DFT results

crystal; symmetry; case; theory; result
GaAlNAs; Pmn21; -; rev-vdW-DF2; near-Fermi-level density of states (DOS, window half-width ≈ 0.4 eV) 0.053 states/eV per atom
Ti3NTe; Cmcm; W_Ti center (site 2 of 2), 1/18 substitution; PBEsol; near-Fermi-level density of states (DOS, window half-width ≈ 0.4 eV) 0.670 states/eV per atom
CaCuSn; P4/nmm; Co_Cu center, 1/8 substitution; PBEsol; "near-Fermi-level density of states (DOS, window half-width ≈ 0.4 eV) 0.538 states/eV per atom; spin polarisation near the Fermi level -8.11 %; M_tot per cell 1.596 μB; largest on-site spin moment 1.132 μB"
Mg5PdZn2; Fmmm; V_Mg× center (6-fold site), supercell size: 32 atoms; HSE06; near-Fermi-level density of states (DOS, window half-width ≈ 0.4 eV) 0.295 states/eV per atom